First-principles data

BiO2SbSe (Cmmm), (001) biaxial strain, ε = -0.75%; B3PW91; computed lowest direct bandgap: 2.087 eV